With MS-B86bl, we obtain for Mg2CrCo3S8 (R-3m) (remark: not the ground state) a largest local spin magnetic moment μ_spin of 2.905 Bohr magnetons.

Calculations on a freestanding sheet of TiMnS₄ (#10) (2L) with r2SCAN+rVV10 yield a largest local spin magnetic moment μ_spin of 3.043 Bohr magnetons, a density of states N(E) averaged over approximately EF ± 0.2 eV of 0.078 states/eV per atom and a spin polarisation near the Fermi level of 67.00 %.

Calculations on KPuCO5 (P63/mmc) with vdW-DF2 yield a largest local spin magnetic moment μ_spin of 3.176 Bohr magnetons.

Calculations on YbVO4 (I41/amd) with PBEsol+SOC (remark: 4f moments left out) yield a largest local spin magnetic moment μ_spin of 0.000 Bohr magnetons.

With r2SCAN+SOC, we obtain for CoO₈Cl₂ (#148) a largest local spin magnetic moment μ_spin of 2.710 Bohr magnetons and a maximum absolute site-resolved orbital moment m_orb of 0.087 Bohr magnetons.

Calculations on LaMnOTe2 (C2/m) with DFT-HSE06 (remark: not the ground state) yield a largest local spin magnetic moment μ_spin of 4.294 Bohr magnetons.

Calculations on Ti3VO8 (C222) with DFT-r2SCAN yield a largest local spin magnetic moment μ_spin of 0.917 Bohr magnetons and a TiO₂–VO₂ mixing energy (I41/amd endmembers as reference) of 18.48 meV per atom.

Calculations on SrMn₂Ge₂ (#69) with PBEsol+SOC (remark: doubtful: the result may owe much to the strain of another method's geometry) yield a largest local spin magnetic moment μ_spin of 3.325 Bohr magnetons.